First-principles data

compound; system; theory; remark; Gibbs energy change under standard-state conditions at 25 °C [kJ mol⁻¹]
aqueous conversion of [WO(C6H4O2)2(OH)]⁻ (distorted octahedral, singlet, ligand bound by 4 phenolic O) to [WO2(C6H4O2)(C6H5O2)(H2O)]⁻ (octahedral, singlet, ligand bound by 3 phenolic O, protonated at phenolic O); "balanced by liquid water; ligand, in any protonation state: catecholate"; ωB97M-V/SMD//B3LYP-D4 with no outer waters; not checked against measurements; 10.9
aqueous conversion of [Zr(C6H10NO4)(OH)(H2O)2] (capped octahedral, singlet, ligand bound by 2 alcohol O, 1 amine N and 1 carboxyl O) to [Zr(C6H10NO4)(OH)(H2O)] (octahedral, singlet, ligand bound by 2 alcohol O, 1 amine N and 1 carboxyl O); "balanced by liquid water; ligand, in any protonation state: bicinate"; PBE0-D3(BJ)/SMD//B3LYP-D4 with no outer waters; not checked against measurements; -5.1